DFT results

heterostructure of SiO2 on 4H-SiC with (11-20) substrate orientation, added F atom (bonded to 1 Si at 1.60 Å; 0.4 Å into the amorphous SiO2 from the interface) at a Si dangling bond (backed by three C) with added F (charge 0; 0.2 Å into the 4H-SiC from the interface) in a stack / r²SCAN ΔSCF on HSE06 geometries (remark: atoms' shifts narrowly missed their lab check; one small model of the interface) / E_B(F 1s) relative to E_VBM(4H-SiC), calibrated to one measured peak 684.84 eV
hydroxylated α-Al2O3(0001), with 15.3 bridging OH per nm², F atom (bonded to Hf; accepting an H bond from O; one of 3 alike) of intact adsorbed HfF4, coverage 0.73 per nm² / HSE06 ΔSCF on r²SCAN+rVV10 geometries (remark: its lab check passed, but had no case like this) / F 1s core-electron binding energy (CEBE) from the adsorbate-free substrate's vacuum level on a scale anchored to one measured line 688.13 eV
Si0.5Ge0.5(100)(2×1) surface with one hydrogen atom bonded to each end of every dimer, F atom (bonded to Ge of the surface) of reacted XeF2 (split into Xe (with no bond to the surface), F (on Si) and F (on Ge)), adsorbed at a surface density of 0.82 × 10¹⁴ per cm² / HSE06 ΔSCF on r²SCAN+rVV10 geometries (remark: its lab check passed, but had no case like this; one random arrangement of the alloy; other products may be lower) / F 1s core-electron binding energy (CEBE) from the adsorbate-free substrate's vacuum level on a scale anchored to one measured line 688.77 eV
Si(100)-(2×1) with one OH and one H coadsorbed on each dimer in a non-alternating arrangement along the row, F atom (bonded to Si of the surface) of reacted hexafluorobutadiene (split into C4F5 (on Si) and F (on Si)), adsorbed at a surface density of 0.85 × 10¹⁴ per cm² / PBEsol ΔSCF on r²SCAN+rVV10 geometries (remark: its lab check passed, but had no case like this; other products may be lower) / F 1s core-electron binding energy (CEBE) from the adsorbate-free substrate's vacuum level on a scale anchored to one measured line 690.08 eV
InGaZnO4 (amorphous, bare surface), F atom (in ClF2; bonded to Cl) of reacted ClF3 (split into ClF2 (on In and O) and F (on Zn)), adsorbed at a surface density of 0.86 × 10¹⁴ per cm² / r²SCAN ΔSCF on r²SCAN+rVV10 geometries (remark: its lab check passed, but had no case like this; one small patch, and a learned potential made the glass; other products may be lower; less sure, as electrons probably drifted into a level that the hole pulls down) / F 1s core-electron binding energy (CEBE) from the adsorbate-free substrate's vacuum level on a scale anchored to one measured line 692.18 eV
α-cristobalite SiO2(101) with 4.9 single silanols per nm², F atom (bonded to Si of the surface) of reacted F2 (split into F (on Si) and FHO (with OH from the slab, with no bond to the surface)), coverage 0.61 per nm² / HSE06 ΔSCF on r²SCAN+rVV10 geometries (remark: its lab check passed, but had no case like this; other products may be lower) / F 1s core-electron binding energy (CEBE) from the adsorbate-free substrate's vacuum level on a scale anchored to one measured line 692.40 eV
fluorinated (-111) surface of monoclinic HfO2 with 18.3 F atoms per nm², surface F atom (bonded to Hf, and to Mo of the adsorbate; 0.6 Å below the adsorbate-free surface's top heavy atom) beside intact adsorbed MoO2Cl2, adsorbed at a surface density of 0.76 × 10¹⁴ per cm² / HSE06 ΔSCF on r²SCAN+rVV10 geometries (remark: its lab check passed, but had no case like this; the surface is metastable, as it has a lower form; a bond of the surface opens) / F 1s core-electron binding energy (CEBE) from the adsorbate-free substrate's vacuum level on a scale anchored to one measured line 691.82 eV
adsorbate-free Ru(0001), F atom (bonded to C, and to Ru of the surface; F-C 1.48 Å, F-surface Ru 2.24 Å) of intact adsorbed hexafluorobutadiene, adsorbed at a surface density of 0.99 × 10¹⁴ per cm² / r²SCAN ΔSCF on r²SCAN+rVV10 geometries (remark: its lab check passed, but had no case like this) / F 1s binding energy (referenced to the Fermi level, calibrated to one measured line) 685.18 eV
(110) surface of molybdenum with a 2×1 superstructure of oxygen in threefold hollows at half-monolayer coverage, F atom (bonded to 3 Mo of the surface; one of 2 alike) of reacted MoF6 (split into F4Mo (on Mo and O) and 2 × F (on Mo)), adsorbed at a surface density of 0.89 × 10¹⁴ per cm² / PBEsol ΔSCF on r²SCAN+rVV10 geometries (remark: its lab check passed, but had no case like this; other products may be lower) / F 1s binding energy (referenced to the Fermi level, calibrated to one measured line) 684.67 eV
bare TiSi2 (001) substrate (C54 phase), F atom (bonded to Mo) of intact adsorbed MoF6, adsorbed at a surface density of 0.64 × 10¹⁴ per cm² / RPBE ΔSCF on r²SCAN+rVV10 geometries (remark: its lab check passed, but had no case like this; the thin slab distorts; the surface is metastable, as it has a lower form; partly dissociated, with a bond stretched by over 18%; at best metastable, as a reacted form is lower; a bond of the surface opens) / F 1s binding energy (referenced to the Fermi level, calibrated to one measured line) 683.57 eV
gaseous carbonyl fluoride (COF2), F atom (bonded to C; one of 2 alike), free molecule / HSE06 ΔSCF on r²SCAN+rVV10 geometries / vacuum-referenced F 1s core-level binding energy calibrated against one experimental peak 695.55 eV / E_B(F 1s) − E_B(F 1s, F bonded to H in HF gas) 1.24 eV
adsorbate-free Co(0001), F atom (bonded to Mo, and to Co of the surface; one of 3 alike) of intact adsorbed MoF6, adsorbed at a surface density of 1.19 × 10¹⁴ per cm² / RPBE ΔSCF on r²SCAN+rVV10 geometries (remark: its lab check passed, but had no case like this; at best metastable, as a reacted form is lower) / F 1s binding energy (referenced to the Fermi level, calibrated to one measured line) 684.01 eV
bare Pnma-NiSi(010) (shortest cell edge along b), F atom (bonded to Si of the surface; one of 3 alike) of reacted NF3 (split into N (on Ni and Si) and 3 × F (on Si)), adsorbed at a surface density of 0.89 × 10¹⁴ per cm² / r²SCAN ΔSCF on r²SCAN+rVV10 geometries (remark: its lab check passed, but had no case like this; the thin slab distorts; the surface is metastable, as it has a lower form; other products may be lower) / F 1s binding energy (referenced to the Fermi level, calibrated to one measured line) 684.99 eV
AlN(0001), with three F for every four top Al atoms, surface F atom (bonded to Al; level with the adsorbate-free surface's top heavy atom; one of 5 alike) beside reacted AlCl3 (split into AlCl2 (on Al and F) and Cl (on Al)), coverage 1.00 per nm² / HSE06 ΔSCF on r²SCAN+rVV10 geometries (remark: its lab check passed, but had no case like this; the slab has an unscreened polarization field; the slab's own field lowers the top's lines by roughly 0.55 eV against the substrate's; other products may be lower) / F 1s core-electron binding energy (CEBE) from the adsorbate-free substrate's vacuum level on a scale anchored to one measured line 689.98 eV
clean (110) surface of RuAl, F atom (bonded to Al and Ru of the surface; one of 2 alike) of reacted NF3 (split into N (on Al and Ru) and 3 × F (on Al and Ru)), adsorbed at a surface density of 1.00 × 10¹⁴ per cm² / RPBE ΔSCF on r²SCAN+rVV10 geometries (remark: its lab check passed, but had no case like this; other products may be lower) / F 1s binding energy (referenced to the Fermi level, calibrated to one measured line) 684.01 eV
adsorbate-free Ir(111), F atom (bonded to Ti, and to Ir of the surface; one of 2 alike) of intact adsorbed TiF4, adsorbed at a surface density of 0.98 × 10¹⁴ per cm² / RPBE ΔSCF on r²SCAN+rVV10 geometries (remark: its lab check passed, but had no case like this) / F 1s binding energy (referenced to the Fermi level, calibrated to one measured line) 683.37 eV
clean Si-Co-Si trilayer-terminated CoSi2(111), F atom (bonded to Si of the surface; one of 2 alike) of reacted MoF6 (split into F4Mo (on Co and Si) and 2 × F (on Si)), adsorbed at a surface density of 0.91 × 10¹⁴ per cm² / RPBE ΔSCF on r²SCAN+rVV10 geometries (remark: its lab check passed, but had no case like this; other products may be lower) / F 1s binding energy (referenced to the Fermi level, calibrated to one measured line) 684.67 eV
SiO2/Si(001) stack (structure 3), added F atom (bonded to 1 Si at 1.59 Å; 0.3 Å into the amorphous SiO2 from the interface) at a Si dangling bond (backed by two Si and one O) with added F (charge 0; 0.2 Å into the Si from the interface) in a stack / PBEsol ΔSCF on HSE06 geometries (remark: atoms' shifts narrowly missed their lab check; one small model of the interface) / F 1s peak position in binding energy (zero at the Si VBM, one-point experimental calibration) 685.58 eV
gaseous germanium tetrafluoride (GeF4), F atom (bonded to Ge; one of 4 alike), free molecule / HSE06 ΔSCF on r²SCAN+rVV10 geometries / vacuum-referenced F 1s core-level binding energy calibrated against one experimental peak 693.86 eV / E_B(F 1s) − E_B(F 1s, F bonded to H in HF gas) -0.45 eV
amorphous Si3N4 with 4.3 NH2 and 4.3 NH per nm², F atom (bonded to Si of the surface) of reacted SiF4 (split into F3Si (on N) and F (on Si)), coverage 0.86 per nm² / r²SCAN ΔSCF on r²SCAN+rVV10 geometries (remark: its lab check passed, but had no case like this; one small patch, and a learned potential made the glass; the surface is metastable, as it has a lower form; other products may be lower) / F 1s core-electron binding energy (CEBE) from the adsorbate-free substrate's vacuum level on a scale anchored to one measured line 689.84 eV
bare W(110), F atom (in F3Si; bonded to Si, and to W of the surface; one of 2 alike) of reacted SiF4 (split into F3Si (on W) and F (on W)), coverage 0.88 per nm² / r²SCAN ΔSCF on r²SCAN+rVV10 geometries (remark: its lab check passed, but had no case like this; other products may be lower) / F 1s binding energy (referenced to the Fermi level, calibrated to one measured line) 685.80 eV
TiN(111) with a complete O monolayer at the would-be N positions and 1/3 ML of H bound to O, F atom (in HF, which has no bond to the surface; bonded to H; donating an H bond to O) of reacted ClF3 (split into Cl (on Ti), 2 × F (on Ti) and HF (with H from the slab, with no bond to the surface)), adsorbed at a surface density of 1.08 × 10¹⁴ per cm² / PBEsol ΔSCF on r²SCAN+rVV10 geometries (remark: its lab check passed, but had no case like this; an idealized termination; other products may be lower) / F 1s binding energy (referenced to the Fermi level, calibrated to one measured line) 685.43 eV